Formula; Case; Functional; Remark; Strontium segregation energy relative to the mid-slab position, negative values favorable [eV per Sr]
slab model of the orthorhombic Pca21 Hf0.5Zr0.5O2 (111) surface (free-standing, 6 cation layers); polar axis c, Hf and Zr in alternate planes, with 1 × (OH⁻ added on the positive face and H⁺ added on the negative face), doped with 1 Sr for Hf and 1 O vacancy per 45 Å² cell, dopants in the outermost cation layer at the polarization's negative face; r2SCAN+rVV10; "this method missed its lab check; includes a lasting rearrangement of the host; the doped film is only metastable with the dopants in the middle; includes a rearrangement of a face with the dopants in the middle"; -2.459